First-principles data

According to HSEsol, ZrNbRe2 [P4/mmm, #123] (under +2.25% shear between [100] and [001]) has a lowest optical phonon frequency at Γ (imaginary shown as negative) of 129.9 1/cm.